Simulation summary

compound & symmetry & case & theory & remark & result \\
\hline
sinoite (Si$_{2}$N$_{2}$O) & - & vacant O site adjacent to antisite N on the O sublattice, charge 0, spin 1/2, about Cs symmetry, nucleus: N with 3 Si at 1.72 to 1.73 Å, 2.74 Å from the atom with the most spin, mean of 2 alike & DD-PBE0 on HSE06 geometries & - & isotropic part of the nitrogen-14 hyperfine tensor 1.71 MHz; axial part b of the ¹⁴N hyperfine interaction (A∥ = a$_{iso}$ + 2b) 1.68 MHz; ¹⁴N quadrupole coupling constant e²qQ/h -2.10 MHz; Voronoi spin population of the atom 0.026 electrons \\
AlN & - & Ge at the N position, charge 0, spin 1/2, about C1 symmetry, nucleus: N with 4 Al at 1.88 to 1.91 Å, 3.14 Å from the atom with the most spin, mean of 2 alike & DD-PBE0 on HSE06 geometries & - & isotropic part of the nitrogen-14 hyperfine tensor 13.1 MHz; axial part b of the ¹⁴N hyperfine interaction (A∥ = a$_{iso}$ + 2b) 3.70 MHz; ¹⁴N quadrupole coupling constant e²qQ/h 0.31 MHz; Voronoi spin population of the atom 0.071 electrons \\
wurtzite GaN & P63mc & Fe on Ga's site, charge -1, spin 2, about Cs symmetry, nucleus: N with 3 Ga at 1.90 to 1.91 Å and 1 Fe at 2.06 Å, 2.06 Å from the atom with the most spin & PBEsol on HSE06 geometries & not a gapped ground state in this method & isotropic part of the nitrogen-14 hyperfine tensor 3.19 MHz; axial part b of the ¹⁴N hyperfine interaction (A∥ = a$_{iso}$ + 2b) 0.69 MHz; ¹⁴N quadrupole coupling constant e²qQ/h -1.11 MHz; Voronoi spin population of the atom 0.090 electrons \\
β-Si$_{3}$N$_{4}$ & - & Ge at the Si position adjacent to C at the N position, charge 0, spin 1/2, on the N site with 3 Si at a mean 1.73 Å, about Cs symmetry, nucleus: N with 3 Si at 1.73 Å, 2.85 Å from the atom with the most spin, mean of 2 alike & HSE & - & isotropic part of the nitrogen-14 hyperfine tensor 2.58 MHz; axial part b of the ¹⁴N hyperfine interaction (A∥ = a$_{iso}$ + 2b) 0.95 MHz; ¹⁴N quadrupole coupling constant e²qQ/h -2.28 MHz; η$_{EFG}$ 0.14; Voronoi spin population of the atom 0.014 electrons; N$_{s}$↑ − N$_{s}$↓ in the atom's PAW sphere 0.001 electrons \\
diamond cubic Si & Fd-3m & Sn on Si's site next to interstitial N, charge 0, spin 1/2, about Cs symmetry, nucleus: N with 3 Si at 1.73 to 1.76 Å, part of the defect, 1.73 Å from the atom with the most spin & DD-PBE0 on HSE06 geometries & sensitive to the k-mesh & isotropic part of the nitrogen-14 hyperfine tensor 0.66 MHz; axial part b of the ¹⁴N hyperfine interaction (A∥ = a$_{iso}$ + 2b) 0.48 MHz; ¹⁴N quadrupole coupling constant e²qQ/h -2.34 MHz; Voronoi spin population of the atom 0.009 electrons \\